Computed values

## YIn2AlO6 (R3)
AM05 results
directional harmonic mean hole mass ⟨1/m$_{h}$*⟩⁻¹: 1.977 m₀

## ordered Al$_{0.25}$In$_{0.75}$P (P$\bar{4}$3m)
optB88-vdW results
directional harmonic mean hole mass ⟨1/m$_{h}$*⟩⁻¹: 0.220 m₀